formula; space group; method; result
YPd5P2; Immm, no. 71; r2SCAN; "Y 4d orbital occupancy per atom 1.9; occupied Y 4d band centre relative to EF -2.93 eV; Pd 4d orbital occupancy per atom 9.2; occupied Pd 4d band centre relative to EF -3.43 eV; P 3p orbital occupancy per atom 3.6; occupied P 3p band centre relative to EF -4.91 eV"
Sc4Pd5Au; C2/m, no. 12; r2SCAN; "unscreened plasma frequency 4.07 eV; rms Fermi velocity ⟨v_F²⟩^(1/2) 4.25 ×10⁵ m/s; ρ·λ 14.3 ×10⁻¹⁶ Ω m²; min. plasma freq. 3.53 eV; maximum Drude plasma frequency 4.40 eV; ρλ along the most favorable axis 12.3 ×10⁻¹⁶ Ω m²"